Computed values

crystal, symmetry, system, lab value, theory, remark, calculated band gap [eV]
Cd4SSeTe2, Pm, at 0.5 GPa, -, GGA-PBEsol, -, 0.00
CrAl3O6, "R3, #146", -, -, GGA-PBE, -, 2.31
LiMg6CrO8, "P4/mmm, #123", -, -, mBJ, -, 2.04
hafnium oxysulfide, "P213, #198", -, -, GGA-PBEsol, -, 2.74
HfVGe2, "R-3m, #166", lattice parameters set to HfTiGe2 values, -, LDA (VWN), -, 0.00
tetragonal lead(II) titanate, -, -, -, PBE0, -, 3.62
Ag2PbPBr, "Cmmm, #65", lattice parameters set to K2PbPBr values, -, DFT-LDA, -, 0.00
HfZrTi2O8, "C222, #21", "under uniaxial strain of +3% in the [010] direction, other dimensions fixed", -, mBJ, -, 3.17
bismuth(III) bromide, "C2/m, #12", -, -, PBEsol+D3, -, 2.65
Be3InPSb2, "P-6m2, #187", lattice parameters set to Be3InPAs2 values, -, rSCAN, -, 0.00
Mg5ZnO6, "Cmmm, #65", pressure: 2.5 GPa, -, HSE06@PBE, -, 4.85
cadmium metastannate, "R32, #155", pressure: 5 GPa, CdSnO3 (perovskite) at ambient pressure: band gap 3.0 eV, r²SCAN, -, 1.24
InGa3Al2P6, "P3m1, #156", -, -, TPSS, -, 1.08
Pt2Ni2GeSi3, "Pm, #6", under uniaxial strain of +2% in the [100] direction, -, GGA-PBE, -, 0.00
ordered Sn0.5Ge0.5As, "I-42d, #122", -, -, LAK, -, 0.00
InGa4AlP6, "R3, #146", under biaxial strain of -1% in the (0001) plane, -, GGA-PBEsol, -, 1.28
SnGeTiSiO8, "Imm2, #44", -, -, HSE, -, 3.68
MoSTe, "R3m, #160", -, -, GW (G₀W₀@PBE), -, 0.57
Ga6P3As2Sb, "Cm, #8", "(010) biaxial strain, ε∥ = +2%, ε⊥ = 0", -, GGA-PBEsol, -, 0.00
Y2TaNbO8, "C2, #5", "under uniaxial strain of +3% in the [010] direction, other dimensions fixed", -, RPBE, -, 3.72
strontium hafnium oxide, "Cmcm, #63", under uniaxial strain of -0.5% in the [100] direction, "unstrained SrHfO3 (cubic perovskite, Pm-3m): band gap 6.1 eV", GGA-PBE, -, 3.96
Ta2W3CN4, Amm2, -0.5% uniaxial strain along [001], -, GGA-PBEsol, -, 0.00
tin(II) sulfate, "Pnma, #62", pressure: 6 GPa, -, rVV10, -, 3.48
Ti2NbVO8, Immm, -0.8% biaxial strain in the (010) plane, -, PBE+rVV10L, -, 0.00
GeSi2N4, "P21/m, #11", under biaxial strain of -2% in the (001) plane, -, PBE0@PBE, -, 5.97
Pb2TiMnO6, "Fm-3m, #225", -, -, HSE, not the ground state, 1.93
double perovskite Ba2ScNbO6, Fm-3m, -, -, GW (G₀W₀@PBEsol), -, 4.28
MoSi2-type Au2Al, "I4/mmm, #139", -, "Au2Al (phase not stated): band gap 0 eV (metallic, no gap)", GGA-PBEsol, -, 0.00
BaCaTi2O6, "Pmm2, #25", under uniaxial strain of +4.5% in the [010] direction, -, TPSS, -, 2.08
beta-carborundum, -, -, "band gap 2.2 eV (3C, 298 K)", HSE06@PBE, -, 2.30
BaSrNb2O6, P4/mmm, +4.5% shear strain between [110] and [001], -, GGA-PBEsol, -, 0.00
InGaNSb, "R3m, #160", -, -, SCAN, -, 0.00